According to DFT (r2SCAN), K2MgB4N4H20 in I4_1/a has a G of 5.5 GPa, an E-modulus of 14.7 GPa, a Poisson's ratio σ of 0.33, a mass density of 1.21 g/cm³, a bulk modulus of elasticity of 14.3 GPa and a universal anisotropy of 1.4. According to DFT (r2SCAN), V5Cr5P6 in Amm2 has a mean Bader atomic volume of vanadium of 10.3 Å^3, a mean Bader atomic volume of chromium of 9.4 Å^3 and a mean Bader atomic volume of phosphorus of 15.6 Å^3. At the r²SCAN+U level, FeTi(PO4)2 in P1 shows an elastic stiffness constant C45 of -9.3 GPa, an elastic stiffness constant C46 of -2.5 GPa and an elastic stiffness constant C56 of 4.4 GPa. At the DFT (r2SCAN) level, Pd4Bi in Imma shows a theoretical band gap Eg of 0.0 eV. According to r²SCAN shifted to the HSE06 gap, SrCrO4 in I4_1/a has a photon energy at which the direct absorption coefficient reaches 1 μm⁻¹ of 3.99 eV, a theoretical absorption onset relative to the band gap of 0.14 eV, a photon energy at which the direct absorption coefficient reaches 10 μm⁻¹ of 4.20 eV, a direct absorption coefficient at 589 nm of 0.00 per μm and an ideal solar cell efficiency for a 0.5 μm thick absorber with direct absorption only of 0.0 %. According to r²SCAN+rVV10, Na2PbGeCl6 in R3 has an electron density-of-states effective mass of 5.0 m₀, an effective density of states at the conduction band edge at 300 K of 2.8e+20 per cm³, an energy of the next conduction band above the lowest one of 0.00 eV, an effective mass of holes of 1.1 m₀, a hole density-of-states effective mass of 1.1 m₀ and an effective density of states in the valence band at 300 K of 2.8e+19 per cm³. According to r²SCAN+rVV10, BaGdAgSeS2 in Cmcm has an average Bader charge of Ag of 0.17 e, an average Bader charge of Ba of 1.49 e, an average Bader charge of Gd of 1.90 e, an average Bader charge of Se of -1.09 e and an average Bader charge of S of -1.23 e. At the DFT (r2SCAN) level, Cs4CaPu3O12 in Im-3m shows an energy above the convex hull of 43 meV atom⁻¹, an atomisation energy per atom of 5.01 eV/atom, a mass density of 7.38 g/cm³ and a spin-orbit-corrected formation energy per atom of -2.646 eV/atom. According to DFT (r2SCAN), La4Zr3O12 in P-1 has an electron band mass of 1.80 m₀. According to DFT (r2SCAN), BaMg4AgIn2 in R-3m has an unscreened Drude plasma frequency ħω_p of 3.74 eV, a lowest principal unscreened plasma frequency of 2.89 eV, a lowest plasmon energy of 9.99 eV, a −Re(ε)/Im(ε) at a wavelength of 633 nm of 0.17, an αs (opaque sample) of 34 % and a visible transmittance T_vis at a film thickness of 10 nm of 13 %. According to r²SCAN+U, CeAl2PuO6 in C2 has an effective density of states in the valence band at 300 K of 1.2e+20 per cm³, a ΔE to next VB (same spin) of 0.24 eV and a splitting between the highest spin-up and highest spin-down valence states of 2.77 eV. According to r²SCAN+rVV10, SrPa2Se6 in P-31m has a nearest-neighbour Pa–Se distance of 2.76 Å and a nearest-neighbour Sr–Se distance of 3.13 Å.